{"compound": "triclinic RhCoBaO₆", "space_group": "P1, #1", "method": "r2SCAN+U and HSE06", "vibrational frequency with the highest IR intensity [cm⁻¹]": 463, "intensity of the strongest IR band [km/mol]": 3378, "infrared intensity sum [km/mol]": 9144, "largest ω_LO among the polar modes [cm⁻¹]": 681}
{"compound": "Na2SeO3", "space_group": "P21/c", "method": "r²SCAN", "vibrational frequency with the highest IR intensity [cm⁻¹]": 702, "intensity of the strongest IR band [km/mol]": 563, "infrared intensity sum [km/mol]": 2021, "largest ω_LO among the polar modes [cm⁻¹]": 811}
{"compound": "LaScIrO6", "space_group": "P-31c", "method": "r2SCAN and HSE06", "vibrational frequency with the highest IR intensity [cm⁻¹]": 402, "intensity of the strongest IR band [km/mol]": 3084, "infrared intensity sum [km/mol]": 11824, "largest ω_LO among the polar modes [cm⁻¹]": 722}
{"compound": "triclinic C₂H₁₀N₂Nd₂O₁₆S₄", "space_group": "P1̄, #2", "method": "r2SCAN+rVV10 and r2SCAN", "vibrational frequency with the highest IR intensity [cm⁻¹]": 3198, "intensity of the strongest IR band [km/mol]": 2376, "infrared intensity sum [km/mol]": 21752, "largest ω_LO among the polar modes [cm⁻¹]": 3366}
{"compound": "orthorhombic Au₂GeS₃", "space_group": "Cmc2₁, #36", "method": "r2SCAN+rVV10 and r2SCAN", "vibrational frequency with the highest IR intensity [cm⁻¹]": 389, "intensity of the strongest IR band [km/mol]": 336, "infrared intensity sum [km/mol]": 950, "largest ω_LO among the polar modes [cm⁻¹]": 423}
{"compound": "orthorhombic CsN₂H₅", "space_group": "Pnma, #62", "method": "r²SCAN", "vibrational frequency with the highest IR intensity [cm⁻¹]": 3157, "intensity of the strongest IR band [km/mol]": 1368, "infrared intensity sum [km/mol]": 3128, "largest ω_LO among the polar modes [cm⁻¹]": 3510}
{"compound": "monoclinic Bi₁₄O₂₄S", "space_group": "Cm, #8", "method": "r²SCAN", "vibrational frequency with the highest IR intensity [cm⁻¹]": 188, "intensity of the strongest IR band [km/mol]": 3132, "infrared intensity sum [km/mol]": 35984, "largest ω_LO among the polar modes [cm⁻¹]": 1116}
{"compound": "AgZnGaTe3", "space_group": "Cm", "method": "r2SCAN+rVV10 and r2SCAN", "vibrational frequency with the highest IR intensity [cm⁻¹]": 178, "intensity of the strongest IR band [km/mol]": 138, "infrared intensity sum [km/mol]": 767, "largest ω_LO among the polar modes [cm⁻¹]": 232}
{"compound": "YWN3", "space_group": "P21/m", "method": "r²SCAN", "vibrational frequency with the highest IR intensity [cm⁻¹]": 582, "intensity of the strongest IR band [km/mol]": 2609, "infrared intensity sum [km/mol]": 10284, "largest ω_LO among the polar modes [cm⁻¹]": 964}
{"compound": "1T-SnSeS", "method": "r2SCAN+rVV10 and r2SCAN", "vibrational frequency with the highest IR intensity [cm⁻¹]": 193, "intensity of the strongest IR band [km/mol]": 707, "infrared intensity sum [km/mol]": 1006, "largest ω_LO among the polar modes [cm⁻¹]": 329}
{"compound": "Cs3GeF7", "space_group": "P4/mbm", "method": "r²SCAN", "vibrational frequency with the highest IR intensity [cm⁻¹]": 582, "intensity of the strongest IR band [km/mol]": 593, "infrared intensity sum [km/mol]": 1972, "largest ω_LO among the polar modes [cm⁻¹]": 620}
{"compound": "tetragonal MnMgSe₂", "space_group": "P4̄m2, #115", "method": "r2SCAN+rVV10 and HSE06", "vibrational frequency with the highest IR intensity [cm⁻¹]": 275, "intensity of the strongest IR band [km/mol]": 359, "infrared intensity sum [km/mol]": 908, "largest ω_LO among the polar modes [cm⁻¹]": 340}
{"compound": "rhombohedral Ba₇ZrB₆O₁₈", "space_group": "R3̄, #148", "method": "r²SCAN", "vibrational frequency with the highest IR intensity [cm⁻¹]": 1298, "intensity of the strongest IR band [km/mol]": 7007, "infrared intensity sum [km/mol]": 26684, "largest ω_LO among the polar modes [cm⁻¹]": 1350}
{"compound": "monoclinic VInTe₂O₈", "space_group": "P2₁/c, #14", "method": "r2SCAN+rVV10 and r2SCAN", "vibrational frequency with the highest IR intensity [cm⁻¹]": 677, "intensity of the strongest IR band [km/mol]": 1142, "infrared intensity sum [km/mol]": 11448, "largest ω_LO among the polar modes [cm⁻¹]": 992}
{"compound": "triclinic KHSeO₃", "space_group": "P1̄, #2", "method": "r²SCAN", "vibrational frequency with the highest IR intensity [cm⁻¹]": 3119, "intensity of the strongest IR band [km/mol]": 2074, "infrared intensity sum [km/mol]": 3874, "largest ω_LO among the polar modes [cm⁻¹]": 3192}
{"compound": "trigonal Nb₂Mg₄O₉", "space_group": "P3̄c1, #165", "method": "r²SCAN", "vibrational frequency with the highest IR intensity [cm⁻¹]": 612, "intensity of the strongest IR band [km/mol]": 2975, "infrared intensity sum [km/mol]": 13654, "largest ω_LO among the polar modes [cm⁻¹]": 809}
{"compound": "La3Sc5O12", "space_group": "Ia-3d", "method": "r²SCAN", "vibrational frequency with the highest IR intensity [cm⁻¹]": 312, "intensity of the strongest IR band [km/mol]": 7002, "infrared intensity sum [km/mol]": 19352, "largest ω_LO among the polar modes [cm⁻¹]": 701}
{"compound": "monoclinic Ta₂O₅", "space_group": "Cm, #8", "method": "r²SCAN", "vibrational frequency with the highest IR intensity [cm⁻¹]": 342, "intensity of the strongest IR band [km/mol]": 1082, "infrared intensity sum [km/mol]": 10919, "largest ω_LO among the polar modes [cm⁻¹]": 954}
{"compound": "rhombohedral MgS", "space_group": "R3m, #160", "method": "r²SCAN", "vibrational frequency with the highest IR intensity [cm⁻¹]": 339, "intensity of the strongest IR band [km/mol]": 456, "infrared intensity sum [km/mol]": 765, "largest ω_LO among the polar modes [cm⁻¹]": 435, "lab value": "MgS (NaCl type, Fm-3m): zone-centre LO phonon 430 cm⁻¹"}
{"compound": "tetragonal AlGaCu₂Te₄", "space_group": "I4̄, #82", "method": "r2SCAN+rVV10 and r2SCAN", "vibrational frequency with the highest IR intensity [cm⁻¹]": 308, "intensity of the strongest IR band [km/mol]": 481, "infrared intensity sum [km/mol]": 1194, "largest ω_LO among the polar modes [cm⁻¹]": 318}
{"compound": "CaLa2SnO6", "space_group": "R-3", "method": "r²SCAN", "vibrational frequency with the highest IR intensity [cm⁻¹]": 344, "intensity of the strongest IR band [km/mol]": 4034, "infrared intensity sum [km/mol]": 8263, "largest ω_LO among the polar modes [cm⁻¹]": 647}
{"compound": "Sr3Ga3Ge2TaO14", "space_group": "P321", "method": "r²SCAN", "vibrational frequency with the highest IR intensity [cm⁻¹]": 605, "intensity of the strongest IR band [km/mol]": 1871, "infrared intensity sum [km/mol]": 15450, "largest ω_LO among the polar modes [cm⁻¹]": 833}
{"compound": "orthorhombic Bi₂CoO₇S", "space_group": "Pbcm, #57", "method": "r2SCAN+U+rVV10 and HSE06", "vibrational frequency with the highest IR intensity [cm⁻¹]": 1109, "intensity of the strongest IR band [km/mol]": 1507, "infrared intensity sum [km/mol]": 8118, "largest ω_LO among the polar modes [cm⁻¹]": 1177}
{"compound": "vacancy-ordered double perovskite PtCs₂I₆", "method": "r2SCAN+rVV10 and r2SCAN", "vibrational frequency with the highest IR intensity [cm⁻¹]": 53, "intensity of the strongest IR band [km/mol]": 122, "infrared intensity sum [km/mol]": 200, "largest ω_LO among the polar modes [cm⁻¹]": 179}
{"compound": "rhombohedral LaGaO3", "space_group": "R-3c", "method": "r²SCAN", "vibrational frequency with the highest IR intensity [cm⁻¹]": 312, "intensity of the strongest IR band [km/mol]": 2037, "infrared intensity sum [km/mol]": 4425, "largest ω_LO among the polar modes [cm⁻¹]": 661}
{"compound": "tetragonal Ag₂SrBaS₂F₂", "space_group": "P4mm, #99", "method": "r²SCAN", "vibrational frequency with the highest IR intensity [cm⁻¹]": 126, "intensity of the strongest IR band [km/mol]": 859, "infrared intensity sum [km/mol]": 2319, "largest ω_LO among the polar modes [cm⁻¹]": 366}
{"compound": "monoclinic VSr₂O₄", "space_group": "P2₁/c, #14", "method": "r2SCAN+U and HSE06", "vibrational frequency with the highest IR intensity [cm⁻¹]": 645, "intensity of the strongest IR band [km/mol]": 1098, "infrared intensity sum [km/mol]": 5432, "largest ω_LO among the polar modes [cm⁻¹]": 836}
{"compound": "tetragonal MnSr₂O₄", "space_group": "I4/mmm, #139", "method": "r2SCAN+U and PBEsol+U", "vibrational frequency with the highest IR intensity [cm⁻¹]": 313, "intensity of the strongest IR band [km/mol]": 4694, "infrared intensity sum [km/mol]": 9473, "largest ω_LO among the polar modes [cm⁻¹]": 686}
{"compound": "M-TaErO₄", "method": "r²SCAN", "vibrational frequency with the highest IR intensity [cm⁻¹]": 549, "intensity of the strongest IR band [km/mol]": 1255, "infrared intensity sum [km/mol]": 5765, "largest ω_LO among the polar modes [cm⁻¹]": 835}
{"compound": "monoclinic Ba₂CoP₂O₈", "space_group": "P2₁/c, #14", "method": "r2SCAN+U and HSE06", "vibrational frequency with the highest IR intensity [cm⁻¹]": 989, "intensity of the strongest IR band [km/mol]": 1358, "infrared intensity sum [km/mol]": 8097, "largest ω_LO among the polar modes [cm⁻¹]": 1167}
{"compound": "orthorhombic Au₂BaP₄", "space_group": "Fddd, #70", "method": "r²SCAN", "vibrational frequency with the highest IR intensity [cm⁻¹]": 305, "intensity of the strongest IR band [km/mol]": 151, "infrared intensity sum [km/mol]": 562, "largest ω_LO among the polar modes [cm⁻¹]": 430}
{"compound": "BaAl2Te4", "space_group": "P4/nbm", "method": "r2SCAN+rVV10 and r2SCAN", "vibrational frequency with the highest IR intensity [cm⁻¹]": 286, "intensity of the strongest IR band [km/mol]": 944, "infrared intensity sum [km/mol]": 1822, "largest ω_LO among the polar modes [cm⁻¹]": 367}